[r2SCAN+rVV10] CsZnBr3 (Pm-3m) (remark: the crystal is unstable): energy to give off solid Br = 1.14 eV per Br atom
[r2SCAN+rVV10] CsCdBr3 (No. 74) (remark: the crystal is unstable): energy to give off solid Br = 1.64 eV per Br atom
[r2SCAN+D4] CuTe2Br (P21/c): energy to give off solid Br = 0.83 eV per Br atom, mass that the first step gives off as Br = 20.0 %
[r²SCAN] FeAlBr6 (R3), species: Br: energy to give off solid Br = 0.42 eV per Br atom, mass that the first step gives off as Br = 5.7 %